Calculated properties

Q: What does r²SCAN+rVV10 give for the band of the C-C stretch of CH bonded to two C and Ru (the lower in wavenumber of 2 such; one mode per cell) at the reacting site after the step O-H* + RuCpEt(CO)2 → O-Ru(C5H5)(CO)2* + C2H6 on α-cristobalite SiO₂(101) with a single-silanol density of 4.9 nm⁻² (1.6 nm² cell) (remark: not checked against measurements; the product may have lower forms)?
A: The infrared band strength per cell for out-of-plane polarisation is 0.9 km/mol.